First-principles data

the reaction 5 AlH3(N(CH3)3)(g) + TiF4(g) → Al3Ti(s) + 2 AlHF2(g) + 5 N(CH3)3(g) + 13/2 H2(g) by rev-vdW-DF2 (remark: this method missed its lab check, putting depositions too far uphill) -> electronic contribution to the reaction energy -0.23 eV, Gibbs free energy change at 200 °C for gaseous reactants and products each at 1 bar -4.96 eV, Gibbs free energy change at 300 °C for gaseous reactants and products each at 1 bar -5.87 eV, Gibbs free energy change at 400 °C for gaseous reactants and products each at 1 bar -6.79 eV
organosilicate glass (SiCOH) with CH3/Si = 2/3 (Si₂₇C₁₈O₄₅H₅₄ model), one Kr atom, at the limiting aperture of a single model cell, centered 1.54 Å from the closest atom of the undeformed glass, with a nearest contact of 2.74 Å from diffusant Kr to network H by transition-state theory on r2SCAN+rVV10 (remark: not checked against measurements; the glass is a bond-switching model; uncertain by an order of magnitude or more; a real film may be far more permeable) -> log₁₀[P/(mol m⁻¹ s⁻¹ Pa⁻¹)] (that cell, dilute gas, 25 °C) -26.2, log₁₀[P/(mol m⁻¹ s⁻¹ Pa⁻¹)] (that cell, dilute gas, 200 °C) -21.7, log₁₀[P/(mol m⁻¹ s⁻¹ Pa⁻¹)] (that cell, dilute gas, 400 °C) -19.4
the gas-phase dissociation AlBrI → AlBr + I by ωB97M-V//ωB97X-D3(BJ) (remark: not checked against measurements) -> ΔE_diss(0 K) 1.37 eV
aqueous reaction of [Ag(H₂O)₅]⁺ with C₂H₇NO to form [Ag(C₂H₇NO)(H₂O)]⁺ and 4 H₂O, ligand, in any protonation state: ethanolamine by ωB97M-V/C-PCM//B3LYP-D4 with no outer waters (remark: the same calculation in ωB97M-V/SMD missed its lab check; a structure keeps a stray imaginary mode) -> log K for binding at 25 °C 6.6
TiN(100) (clean surface), reaction Ru(C6H6)(chd) → Ru(chd)* + C6H6* (Ru(C6H6)(chd) = (benzene)(1,3-cyclohexadiene)ruthenium) at a full inhibitor layer of acetylacetone (enol) (bound by Hacac → C5H7O2* + ½ H2; 3.4 per nm²), less one molecule per cell,, 1.78 nm² supercell, gas pressure 10 Pa by transition-state theory on optB88-vdW//r2SCAN+rVV10 (remark: not checked against measurements; from a constrained structure, not a true saddle; its electronic state is in doubt; with estimated vibrations) -> Arrhenius activation energy for reaction from the adsorbed state (250 °C) 1.47 eV, log10[k(250 °C)/s⁻¹] for the adsorbed precursor state reacting -1.1, log10 of the forward turnover frequency in s⁻¹ at 250 °C, neglecting the reverse reaction -8.8
H diffusion toward the bulk at the Si-terminated (111) surface of C54 TiSi₂, axes a < b < c, the most weakly bound atom of an adsorbed layer of 10.3 H atoms/nm² (7 per cell), with the others left on the surface, from its most stable site up to 2.15 Å deep to that 2.15 to 4.3 Å deep, no tunneling by r2SCAN+rVV10 + harmonic transition-state theory on rescaled rev-vdW-DF2 geometries and vibrations (remark: not checked against measurements; the clean surface is partly reconstructed; the shallow and deep sites lie at nearly one depth; the layer reconstructs the surface, and other reconstructions may be lower) -> common logarithm of the first-order rate constant (s⁻¹) at 200 °C 12.4, common logarithm of the first-order rate constant (s⁻¹) at 300 °C 12.5, common logarithm of the first-order rate constant (s⁻¹) at 400 °C 12.6
(010) 180° DW in polar Pca21-phase ZrO₂, with polar layers in register and the tetragonal pattern intact, strained -2% biaxially in the plane normal to the polar axis by r2SCAN (remark: not checked against measurements) -> wall energy 323.5 mJ/m², barrier for the whole wall to move one step, with oxygen staying in its cation tetrahedron 37.9 mJ/m², polarization change across the domain wall, O staying in its cation tetrahedron 118.0 μC/cm2
magnesium aluminate spinel (Fd3̄m), Asᵢ by r2SCAN with HSE06 band edges (remark: a lower state may be missing; the host's gap may be too narrow) -> acceptor ionization energy (0/−1) 5.18 eV, (0/−1) defect level below the bottom of the conduction band 2.00 eV
metathesis reaction Nb(CH₃)₃Cl₂ + AlH₃ → NbH(CH₃)₂Cl₂ + AlH₂(CH₃) in the gas phase by PW6B95-D3(BJ)//ωB97X-D3(BJ) (remark: not checked against measurements; the saddle lies below the separated products) -> enthalpy of the singlet transition state relative to the separated reactants at 298 K -65.3 kJ mol⁻¹
amorphous In-Ga-Zn oxide (In:Ga:Zn = 2:2:1), Ga atom (bonded to 5 O at 1.87 to 1.96 Å), defect-free, quenched sample 1 by HSE06 on r2SCAN geometries (remark: such values missed their lab check; a learned potential made the glass) -> nuclear quadrupole coupling constant C_Q of ⁷¹Ga 20.5 MHz
the gas-phase reaction SiH3(OMe) → SiH3 + OMe by CCSD(T)//PBE0-D3(BJ) (remark: not checked against measurements) -> BDE_298 461.5 kJ mol⁻¹
sinoite (disilicon dinitride oxide), Cl(O), at the chemical-potential limit giving the lowest formation energy, Δμ(Cl) = -1.86 eV, Δμ(O) = -4.66 eV (elemental references) by r2SCAN with HSE06 band edges (remark: not converged with the cell's size; not checked against measurements) -> E_f(q = +1, EF = E_VBM) -1.22 eV, E_f(q = 0, EF = E_VBM) 3.72 eV, E_f(q = -1, EF = E_VBM) 6.90 eV, defect formation energy at mid-gap 2.09 eV
wz-CoO(0001) with 5.7 bridging OH nm⁻², as a model of the native oxide on cobalt, reaction RuCp2 → Ru(C5H5)* + C5H5* (RuCp2 = bis(cyclopentadienyl)ruthenium), 1.40 nm² supercell, gas pressure 10 Pa by transition-state theory on optB88-vdW//r2SCAN+rVV10 (remark: r2SCAN+rVV10 missed its lab check on sticking probabilities; a lower path may exist; the product can fall back, so it assumes a further step that takes 1 s; the saddle covers only part of the step; this method nearly closes the oxide's gap; with estimated vibrations) -> log10(net TOF / s⁻¹) at 150 °C, without competing reactions -17.9, log10(net TOF / s⁻¹) at 250 °C, without competing reactions -17.0, log10(net TOF / s⁻¹) at 350 °C, without competing reactions -16.4, log10(net TOF / s⁻¹) at 450 °C, without competing reactions -15.9
Mo(110)-(2×1) with 0.5 ML of O in threefold hollow sites, C atom (in C5H7O2; bonded to H and 2 C) of reacted acetylacetone (enol) (split into C5H7O2 (on Mo) and H (on Mo)), adsorbed at an areal density of 0.89/nm² by r2SCAN+rVV10 (remark: other products may be lower) -> carbon–hydrogen bond length 1.08 Å, C–C bond length 1.39 Å, height z (z = 0 at the top heavy atom of the adsorbate-free surface) 2.4 Å
InGaZnO₄ quenched into the amorphous state at 270 K ps⁻¹, O atom (bonded to 1 Ga and 3 Zn; to 1 Ga and 2 Zn without the defect; 2.46 Å from the defect) at interstitial H (charge -1; as H on metal; nearest metals Zn at 1.7 Å, Zn at 1.7 Å, Zn at 2.4 Å, Zn at 2.5 Å and Zn at 3.0 Å) by r2SCAN (remark: not checked against measurements; a learned potential made the glass; usually not the lowest form at this charge; without the cell's charged background, about 0.2 eV higher per unit of positive charge; with the core hole its sign may differ) -> ΔEB(O 1s, initial state) with respect to the pristine-film O average -0.42 eV, initial-state contribution to the O 1s binding energy shift, referenced to the same atom with no defect present -0.18 eV
gas-phase reaction IrF5 + H2 → IrHF4 + HF by ωB97M-V//PBE0-D3(BJ) (remark: not checked against measurements; oxidative addition wasn't searched) -> Δ‡H (one step, 298 K, from separated reactants) 4.8 kJ mol⁻¹, single-step activation free energy from separated reactants at 298 K and 1 bar 44 kJ mol⁻¹, single-step activation free energy from separated reactants at 500 K and 1 bar 71 kJ mol⁻¹, single-step activation free energy from separated reactants at 700 K and 1 bar 98 kJ mol⁻¹
isolated system of one neutral carbon atom and one neutral rhenium atom, spin treatment: unrestricted, state: lowest found by scalar-relativistic r2SCAN -> S² expectation value at an internuclear distance of 0.2 Å 0.75, S² expectation value at an internuclear distance of 0.25 Å 0.75, S² expectation value at an internuclear distance of 0.3 Å 0.75, S² expectation value at an internuclear distance of 0.35 Å 0.75, S² expectation value at an internuclear distance of 0.4 Å 0.75, S² expectation value at an internuclear distance of 0.45 Å 0.75
P42/nmc HfO₂ containing 1.56% uncompensated V_O per O site, lattice-matched to the (001) plane of the polar phase at 0% biaxial strain, in its own lowest-energy orientation, Hf₃₂O₆₃ supercell by r2SCAN+rVV10 -> volume/cation 33.07 Å³, mean in-plane stress (tensile positive) 0.7 GPa
gas-phase dissociation TiEtCl3⁺ → TiEtCl2⁺ + Cl by ωB97M-V//ωB97X-D3(BJ) (remark: not checked against measurements) -> D(0 K) 2.48 eV
gaseous Al(C5Me5)Me2, name: dimethyl(pentamethylcyclopentadienyl)aluminium by r2SCAN-D4//ωB97X-D3(BJ) (remark: not checked against measurements; the ion is at best metastable) -> AEA with rearrangement upon electron attachment -0.02 eV, vertical detachment energy of the rearranged anion 1.07 eV
a-SiO₂ with a surface OH coverage of 4.1 per nm², reaction [C4H7O2]* + HfCl4 → Cl* + [C4H7O2]HfCl3 at a full inhibitor layer of butanoic acid (bound by nPrCOOH + OH* → C4H7O2* + H2O; 3.4 per nm²), less one molecule per cell,, 1.45 nm² supercell, gas pressure 10 Pa by transition-state theory on r2SCAN+rVV10 (remark: not checked against measurements; a higher saddle may lie on the way; an unconfirmed saddle; one patch of a glass that a learned potential made; the slab has a lower form; with estimated vibrations) -> log10(A / s⁻¹) for the reaction from the adsorbed state at 250 °C 13.1, log10[k(250 °C)/s⁻¹] for the adsorbed precursor state reacting -5.5
MoI₂(ads) → MoI(ads) + I(ads) on Si-terminated Mo₃Si(110) by harmonic transition-state theory on rev-vdW-DF2 (remark: this method missed its lab check on barriers) -> log₁₀ of the forward rate constant kf (s⁻¹) at 200 °C 7.4, log₁₀ of the forward rate constant kf (s⁻¹) at 300 °C 8.3, log₁₀ of the forward rate constant kf (s⁻¹) at 400 °C 9.0, 300 °C reverse rate constant per site at unit coverages, log10(k/s⁻¹) 12.1
adsorbed CHC on Al₃Sc(111) (mixed Al/Sc termination, Al precoverage 13.8 nm⁻²), surface cell area 1.16 nm² by r2SCAN+rVV10//rev-vdW-DF2 (remark: the same calculation in rev-vdW-DF2 missed its lab check on clean surfaces) -> ΔE_form (ref. CH₄(g) and H₂(g)) 3.10 eV, change in adsorption energy relative to the clean surface (positive = weaker binding) -0.04 eV
rutile (titanium dioxide), V(Ti), charge -3, spin 1/2, about C1 symmetry, nucleus: Ti with 6 O at 1.87 to 2.03 Å, 1.99 Å from the atom with the most spin by HSE06 (remark: this charge is never the stable one) -> principal titanium-47 hyperfine parameter closest to zero 3.33 MHz, ⁴⁷Ti hyperfine matrix eigenvalue with the second-largest absolute value 3.75 MHz, largest-magnitude principal value of the ⁴⁷Ti hyperfine tensor 4.08 MHz, core spin-polarisation contribution to the ⁴⁷Ti Fermi contact term -1.68 MHz